- CoLaGe₂Si [I4mm, tetragonal]: PET-OMat-S (machine-learned potential) bulk elastic modulus 97 GPa
- Mg₂Mo₂TiZrC₂ [P3m1, trigonal], superlattice, 1/1 stacking: PET-OMat-S (machine-learned potential) bulk elastic modulus 100 GPa
- ZnSiSbAs [C2, monoclinic], superlattice, 3/3 stacking: PET-OMat-S (machine-learned potential) bulk elastic modulus 55 GPa
- ZnCoGe [Amm2, orthorhombic]: MACE-MPA-0 (machine-learned potential) bulk elastic modulus 132 GPa
- PdCoSi₂ [P2₁/m, monoclinic], superlattice, 1/1 stacking: MACE-MPA-0 (machine-learned potential) bulk elastic modulus 164 GPa
- Cs2MnCdBr6 [P-3m1], 1 + 1 superlattice: PBEsol bulk elastic modulus 14 GPa
- FeMnNi₂ [Pmma, orthorhombic], superlattice, 2/2 stacking: MEAM (force field) (remark: not the ground state) bulk elastic modulus 169 GPa
- PtTaSe₄ [P3̄m1, trigonal], superlattice, 1/1 stacking: rev-vdW-DF2 bulk elastic modulus 40 GPa
- AlB2-type lutetium diboride [P6/mmm, hexagonal]: r2SCAN bulk elastic modulus 183 GPa
- Pd2Pt2SiGe [P3m1], 1 + 1 superlattice: PET-OMat-S (machine-learned potential) bulk elastic modulus 156 GPa
- RhCo₂Ti [P4/mmm, tetragonal]: MACE-MPA-0 (machine-learned potential) bulk elastic modulus 182 GPa
- SnCu₄GeS₆ [P1, triclinic], superlattice, 1/1 stacking: PET-OMat-S+D3(BJ) (machine-learned potential) bulk elastic modulus 78 GPa
- CoNbSi [F4̄3m, cubic]: PET-OMat-S (machine-learned potential) bulk elastic modulus 204 GPa
- Cd₂Zn₂SeTe₃ [R3m, rhombohedral], superlattice, 2/2 stacking: PBEsol bulk elastic modulus 48 GPa
- La2Au8InAg [P-4m2], 1 + 1 superlattice: PET-OMat-S (machine-learned potential) bulk elastic modulus 99 GPa
- Ta₃Te [Pm3̄n, cubic]: PET-MAD-S 1.6 (machine-learned potential) bulk elastic modulus 178 GPa